[r²SCAN] Y8P3S4 (C2/m), neutral S vacancy: change of the net moment by a vacancy = 0.00 μB
[r²SCAN] (11-22)-oriented TiO surface (P-62m): surface energy = 1.82 J/m²
[PBEsol] (001)-oriented Ta14Nb4W6GeS3 surface (P4mm): surface energy = 0.34 J/m²
[r²SCAN] ScPt7 (Fm-3m): shear modulus = 71 GPa, Young's modulus = 193 GPa
[r²SCAN] Zr6Sn2C5 (P-3m1): bulk modulus = 168 GPa
[r²SCAN] Li2CuI3 (Cmc2_1): volume = 30.9 Å³ per atom
[r²SCAN] MgGaCrO4 (Imma): density = 4.81 g/cm³, energy above competing phases = 24 meV/atom, cohesive energy = 5.27 eV/atom
[band alignment (HSE06, as a correction to r2SCAN+rVV10)] Zn3(BO3)2 (P-1), (110) surface, against: CdTe: barrier for electrons from CdTe by HSE06 at the most stable face = 1.05 eV, barrier for holes from CdTe by HSE06 at the most stable face = 2.29 eV, limiting barrier from CdTe by HSE06 = 1.05 eV